First-principles data

compound & symmetry & case & method & remark & highest zone-center phonon frequency [cm⁻¹] \\
\hline
RuPtO4 & Cmmm, no. 65 & +1.2% biaxial strain in the (001) plane & SevenNet-0 (machine-learned potential) & without LO-TO splitting & 621 \\